isolated Cl⁰–Mn⁰ atom pair, zero of energy at infinitely separated atoms, lowest electronic state obtained
functional: scalar-relativistic ωB97M-V
remark: not checked against measurements
potential energy of interaction with the atoms 0.2 Å apart: 8144.9 eV
potential energy of interaction with the atoms 0.25 Å apart: 5158.7 eV
potential energy of interaction with the atoms 0.3 Å apart: 3377.4 eV
potential energy of interaction with the atoms 0.35 Å apart: 2298.0 eV
potential energy of interaction with the atoms 0.4 Å apart: 1607.6 eV
potential energy of interaction with the atoms 0.45 Å apart: 1152.9 eV

isolated V⁰–Ga⁰ atom pair, zero of energy at infinitely separated atoms, lowest electronic state obtained
functional: scalar-relativistic MP2
remark: not checked against measurements
potential energy of interaction with the atoms 0.6 Å apart: 640.5 eV
potential energy of interaction with the atoms 0.7 Å apart: 373.6 eV
potential energy of interaction with the atoms 0.8 Å apart: 232.1 eV
potential energy of interaction with the atoms 0.9 Å apart: 148.3 eV
potential energy of interaction with the atoms 1 Å apart: 94.42 eV
potential energy of interaction with the atoms 1.1 Å apart: 59.64 eV

isolated Sc⁰–Mn⁰ atom pair, zero of energy at infinitely separated atoms, lowest electronic state obtained
functional: scalar-relativistic r2SCAN
remark: not checked against measurements
potential energy of interaction with the atoms 1.1 Å apart: 32.51 eV
potential energy of interaction with the atoms 1.2 Å apart: 18.55 eV
potential energy of interaction with the atoms 1.3 Å apart: 10.14 eV
potential energy of interaction with the atoms 1.4 Å apart: 4.881 eV
potential energy of interaction with the atoms 1.5 Å apart: 2.053 eV
potential energy of interaction with the atoms 1.6 Å apart: 0.700 eV

isolated B⁰–As⁰ atom pair, zero of energy at infinitely separated atoms, lowest electronic state obtained
functional: scalar-relativistic PBE0
remark: not checked against measurements
potential energy of interaction with the atoms 0.1 Å apart: 11469.4 eV
potential energy of interaction with the atoms 0.125 Å apart: 7941.3 eV
potential energy of interaction with the atoms 0.15 Å apart: 5733.9 eV
potential energy of interaction with the atoms 0.2 Å apart: 3257.8 eV
potential energy of interaction with the atoms 0.25 Å apart: 2032.9 eV
potential energy of interaction with the atoms 0.3 Å apart: 1369.5 eV

isolated Ca⁰–Hf⁰ atom pair, zero of energy at infinitely separated atoms, lowest electronic state obtained
functional: scalar-relativistic PBE0
remark: not checked against measurements; lacks spin-orbit coupling, which matters here
potential energy of interaction with the atoms 1 Å apart: 141.4 eV
potential energy of interaction with the atoms 1.1 Å apart: 92.14 eV
potential energy of interaction with the atoms 1.2 Å apart: 60.80 eV
potential energy of interaction with the atoms 1.3 Å apart: 40.63 eV
potential energy of interaction with the atoms 1.4 Å apart: 27.30 eV
potential energy of interaction with the atoms 1.5 Å apart: 18.38 eV

an isolated pair of neutral Cr and Nb atoms, lowest electronic state found, relative to the separate atoms
functional: scalar-relativistic PBE0
remark: not checked against measurements
potential energy of interaction with the atoms 1.2 Å apart: 30.80 eV
potential energy of interaction with the atoms 1.3 Å apart: 16.29 eV
potential energy of interaction with the atoms 1.4 Å apart: 7.872 eV
potential energy of interaction with the atoms 1.5 Å apart: 3.346 eV
potential energy of interaction with the atoms 1.6 Å apart: 1.253 eV
potential energy of interaction with the atoms 1.8 Å apart: -0.637 eV

isolated Te⁰–Xe⁰ atom pair, zero of energy at infinitely separated atoms, lowest electronic state obtained
functional: scalar-relativistic MP2
remark: not checked against measurements
potential energy of interaction with the atoms 2.4 Å apart: 1.813 eV
potential energy of interaction with the atoms 2.6 Å apart: 1.057 eV
potential energy of interaction with the atoms 2.8 Å apart: 0.857 eV
potential energy of interaction with the atoms 3 Å apart: 0.513 eV
potential energy of interaction with the atoms 3.25 Å apart: 0.197 eV
potential energy of interaction with the atoms 3.5 Å apart: 0.055 eV

an isolated pair of neutral W and Hg atoms, lowest electronic state found, relative to the separate atoms
functional: scalar-relativistic ωB97M-V
remark: not checked against measurements; lacks spin-orbit coupling, which matters here
potential energy of interaction with the atoms 1.2 Å apart: 133.2 eV
potential energy of interaction with the atoms 1.3 Å apart: 87.33 eV
potential energy of interaction with the atoms 1.4 Å apart: 58.18 eV
potential energy of interaction with the atoms 1.5 Å apart: 39.03 eV
potential energy of interaction with the atoms 1.6 Å apart: 26.20 eV
potential energy of interaction with the atoms 1.8 Å apart: 11.75 eV

an isolated pair of neutral K and Au atoms, lowest electronic state found, relative to the separate atoms
functional: scalar-relativistic Hartree-Fock
remark: not checked against measurements
potential energy of interaction with the atoms 1.3 Å apart: 46.41 eV
potential energy of interaction with the atoms 1.4 Å apart: 31.39 eV
potential energy of interaction with the atoms 1.5 Å apart: 21.40 eV
potential energy of interaction with the atoms 1.6 Å apart: 14.70 eV
potential energy of interaction with the atoms 1.8 Å apart: 6.983 eV
potential energy of interaction with the atoms 2 Å apart: 3.138 eV

isolated Se⁰–Rh⁰ atom pair, zero of energy at infinitely separated atoms, lowest electronic state obtained
functional: scalar-relativistic CCSD(T)
remark: not checked against measurements
potential energy of interaction with the atoms 0.45 Å apart: 3195.6 eV
potential energy of interaction with the atoms 0.5 Å apart: 2270.7 eV
potential energy of interaction with the atoms 0.6 Å apart: 1220.3 eV
potential energy of interaction with the atoms 0.7 Å apart: 715.6 eV
potential energy of interaction with the atoms 0.8 Å apart: 441.3 eV
potential energy of interaction with the atoms 0.9 Å apart: 276.8 eV

isolated He⁰–Na⁰ atom pair, zero of energy at infinitely separated atoms, lowest electronic state obtained
functional: scalar-relativistic LDA
remark: not checked against measurements
potential energy of interaction with the atoms 0.05 Å apart: 4642.0 eV
potential energy of interaction with the atoms 0.07 Å apart: 2991.8 eV
potential energy of interaction with the atoms 0.1 Å apart: 1814.2 eV
potential energy of interaction with the atoms 0.125 Å apart: 1290.4 eV
potential energy of interaction with the atoms 0.15 Å apart: 955.3 eV
potential energy of interaction with the atoms 0.2 Å apart: 565.0 eV

isolated Kr⁰–In⁰ atom pair, zero of energy at infinitely separated atoms, lowest electronic state obtained
functional: scalar-relativistic ωB97M-V
remark: not checked against measurements
potential energy of interaction with the atoms 2.2 Å apart: 2.842 eV
potential energy of interaction with the atoms 2.4 Å apart: 1.458 eV
potential energy of interaction with the atoms 2.6 Å apart: 0.731 eV
potential energy of interaction with the atoms 2.8 Å apart: 0.346 eV
potential energy of interaction with the atoms 3 Å apart: 0.144 eV
potential energy of interaction with the atoms 3.25 Å apart: 0.026 eV

isolated Al⁰–Y⁰ atom pair, zero of energy at infinitely separated atoms, lowest electronic state obtained
functional: scalar-relativistic LDA
remark: not checked against measurements
potential energy of interaction with the atoms 1.1 Å apart: 71.36 eV
potential energy of interaction with the atoms 1.2 Å apart: 47.57 eV
potential energy of interaction with the atoms 1.3 Å apart: 31.38 eV
potential energy of interaction with the atoms 1.4 Å apart: 20.66 eV
potential energy of interaction with the atoms 1.5 Å apart: 13.61 eV
potential energy of interaction with the atoms 1.6 Å apart: 8.933 eV

isolated P⁰–Ag⁰ atom pair, zero of energy at infinitely separated atoms, lowest electronic state obtained
functional: scalar-relativistic CCSD(T)
remark: not checked against measurements
potential energy of interaction with the atoms 0.6 Å apart: 747.7 eV
potential energy of interaction with the atoms 0.7 Å apart: 458.0 eV
potential energy of interaction with the atoms 0.8 Å apart: 284.0 eV
potential energy of interaction with the atoms 0.9 Å apart: 171.4 eV
potential energy of interaction with the atoms 1 Å apart: 104.5 eV
potential energy of interaction with the atoms 1.1 Å apart: 64.79 eV

an isolated pair of neutral Ne and Nb atoms, lowest electronic state found, relative to the separate atoms
functional: scalar-relativistic MP2
remark: not checked against measurements
potential energy of interaction with the atoms 0.7 Å apart: 268.0 eV
potential energy of interaction with the atoms 0.8 Å apart: 160.3 eV
potential energy of interaction with the atoms 0.9 Å apart: 101.4 eV
potential energy of interaction with the atoms 1 Å apart: 66.69 eV
potential energy of interaction with the atoms 1.1 Å apart: 44.47 eV
potential energy of interaction with the atoms 1.2 Å apart: 29.84 eV

isolated Be⁰–Na⁰ atom pair, zero of energy at infinitely separated atoms, lowest electronic state obtained
functional: scalar-relativistic CCSD(T)
remark: not checked against measurements
potential energy of interaction with the atoms 0.05 Å apart: 9151.2 eV
potential energy of interaction with the atoms 0.07 Å apart: 5875.2 eV
potential energy of interaction with the atoms 0.1 Å apart: 3534.2 eV
potential energy of interaction with the atoms 0.125 Å apart: 2495.4 eV
potential energy of interaction with the atoms 0.15 Å apart: 1837.4 eV
potential energy of interaction with the atoms 0.2 Å apart: 1089.0 eV